First-principles data

r2SCAN+rVV10 gives OH-terminated MgO(111) (initial bridging hydroxyl density 13.1 nm⁻²) with 13.1 OH/nm² exchanged for F (0.92 nm² cell) a shift of the vacuum level from the unmodified surface (against the potential deep in the slab) of 4.26 eV. RPBE//r2SCAN+rVV10 gives 4H-SiC(000-1) with one H on each top C atom, after adsorbing 6.1 O per nm² (0.98 nm² cell) (remark: a rebuilt layer, which a real surface needn't reach; on the hexagonally stacked one of this polytype's two terraces; r2SCAN+rVV10 missed its lab check on level shifts; this coverage is unstable against its neighbours, or a lower structure was missed) a shift of the vacuum level from the unmodified surface (against the potential deep in the slab) of 0.20 eV. rev-vdW-DF2//r2SCAN+rVV10 predicts that initially bare tetragonal SrTiO3(001), TiO2-ended, after replacing 2.5 O per nm² by 2 F each (1.21 nm² cell) has a shift of the vacuum level from the unmodified surface (against the potential deep in the slab) of 1.04 eV. RPBE//r2SCAN+rVV10 gives m-ZrO2(001) with 7.5 bridging OH nm⁻², after F substitution of 0.9 OH nm⁻² (1.07 nm² cell) a shift of the vacuum level from the unmodified surface (against the potential deep in the slab) of 0.13 eV.